KSrCO3F (P-6m2), +4.5% uniaxial strain along [0001]
functional: DFT (LDA)
average electron effective mass: 0.58 m_e